Computed values

## tetragonal BaTiO3, Li_{i} center
r2SCAN meta-GGA results
remark: the perfect host is probably unstable at 0 K
net atomic charge of Li from Bader analysis, defect charge state +1: 0.87 e